Calculated properties

| Compound | Symmetry | System | Method | Result | experimental value |
|---|---|---|---|---|---|
| ordered CdS0.5Te0.5 | P3m1 | - | revPBE+D3 | lowest optical phonon at the zone centre (negative if imaginary) 26.85 cm⁻¹ | - |
| YScAl2O6 | P2_1/c | - | SevenNet-l3i5 (machine-learned potential) | lowest optical phonon at the zone centre (negative if imaginary) -89.62 cm⁻¹ | - |
| chalcopyrite BeSnAs2 | - | +0.5% uniaxial strain parallel to [110] | PBEsol | lowest optical phonon at the zone centre (negative if imaginary) 75.71 cm⁻¹ | - |
| layered hexagonal AlN | - | -1.5% biaxial strain parallel to (10-10) | r²SCAN | lowest optical phonon at the zone centre (negative if imaginary) 340.6 cm⁻¹; mean electronic relative permittivity 4.276; long-wavelength refractive index (mean over directions) 2.068 | unstrained AlN (P63mc): electronic permittivity 4.6; unstrained AlN (wurtzite, P63mc): refractive index 2.2 (300 K) |
| ordered MgS0.25Te0.75 | P-4m2 | -0.75% biaxial strain parallel to (001) | PET-OMat-S (machine-learned potential) | lowest optical phonon at the zone centre (negative if imaginary) 44.32 cm⁻¹ | - |
| wurtzite AlP | P63mc | - | PBEsol | lowest optical phonon at the zone centre (negative if imaginary) 98.70 cm⁻¹ | - |
| ordered Hg0.5Zn0.5S | P3m1 | - | PBEsol | lowest optical phonon at the zone centre (negative if imaginary) 19.65 cm⁻¹ | - |
| Mn6TeSe5 | R32 | - | MACE-MPA-0 (machine-learned potential) | lowest optical phonon at the zone centre (negative if imaginary) 66.30 cm⁻¹ | - |
| BSb | - | nanosheet, strained +1% along both in-plane axes | r²SCAN | lowest optical phonon at the zone centre (negative if imaginary) 115.8 cm⁻¹ | - |
| Ga2Al2N3P | Cm | - | MACE-MPA-0 (machine-learned potential) | lowest optical phonon at the zone centre (negative if imaginary) 127.1 cm⁻¹ | - |
| tetragonal WSi2 | I4/mmm | - | PET-OMat-S (machine-learned potential) | lowest optical phonon at the zone centre (negative if imaginary) 255.2 cm⁻¹ | - |
| GeSnS2Se2 | - | nanosheet, strained +1.2% along both in-plane axes | PET-OMAD-S (machine-learned potential) | lowest optical phonon at the zone centre (negative if imaginary) 73.15 cm⁻¹ | - |
| NaAlSi | P4/nmm | +1.5% uniaxial strain along [001] | vdW-DF-cx | lowest optical phonon at the zone centre (negative if imaginary) 108.8 cm⁻¹ | - |
| GaAlNAs | P3m1 | - | revPBE | lowest optical phonon at the zone centre (negative if imaginary) 81.61 cm⁻¹ | - |
| ordered Al0.5Ga0.5P | P-4m2 | - | rSCAN | lowest optical phonon at the zone centre (negative if imaginary) 130.9 cm⁻¹ | - |
| vacancy-ordered double perovskite Cs2SnCl6 | - | +2% biaxial strain parallel to (001) | PBE | lowest optical phonon at the zone centre (negative if imaginary) 29.65 cm⁻¹; mean electronic relative permittivity 2.660; long-wavelength refractive index (mean over directions) 1.631 | unstrained Cs2SnCl6 (cubic, Fm-3m): refractive index 1.672 (at 589 nm) |